[rev-vdW-DF2//r2SCAN+rVV10] clean (110) surface of GaP, etch step PF3(g) → F (on 1 Ga) + PF2 (on 1 P) (PF3 breaking its P-F bond), 1.25 nm² cell (remark: not checked against measurements): energy of adsorption before the reaction step (negative if bound) = -0.35 eV, reaction energy from the separated reactants to the product = -0.29 eV